{"compound": "6R-S2Ta", "method": "MACE-MPA-0 (machine-learned potential)", "remark": "doubtful: it includes the strain energy of another functional's geometry", "ΔEf [eV atom⁻¹]": -1.02, "measured": "S2Ta (hexagonal): formation enthalpy -354 kJ/mol (298 K)"}
{"compound": "MoS4Se2W2", "system": "two-dimensional (2D) nanosheet", "method": "DFT (LDA)", "remark": "doubtful", "conduction band minimum below the vacuum level [eV]": 4.31}
{"compound": "magnesium zinc cadmium oxide MgZn4CdO6", "space_group": "C2", "method": "DFT-PBEsol", "atomic volume [Å³/atom]": 12.5}
{"compound": "BrKO3", "space_group": "R3m", "system": "(11-20) facet, 8.9 Å thick film", "method": "DFT-PBEsol", "average nearest-neighbour interatomic distance [Å]": 1.890, "film thickness (nucleus to nucleus) [Å]": 7.870, "minimum interatomic distance [Å]": 1.666}
{"compound": "zinc-blende Si0.5Ge0.5", "space_group": "F-43m", "system": "(110) facet, 9.8 Å film with H-terminated surfaces", "method": "HSE06@PBE", "conduction band minimum below the vacuum level [eV]": 3.16}
{"compound": "chalcopyrite CuInSe2", "system": "(110) facet, 8.2 Å thick film", "method": "PET-MAD-S 1.6 (machine-learned potential)", "surface formation energy [J/m²]": 0.42}
{"compound": "BiSb3Se3Te3", "space_group": "Cm", "method": "PET-OMat-S+D3(BJ) (machine-learned potential)", "atomic volume [Å³/atom]": 29.5}
{"compound": "BaN2Si", "space_group": "Cmce", "system": "(001) facet, 3.8 Å thick film", "method": "DFT-PBE", "average nearest-neighbour interatomic distance [Å]": 1.896, "film thickness (nucleus to nucleus) [Å]": 2.594, "minimum interatomic distance [Å]": 1.657}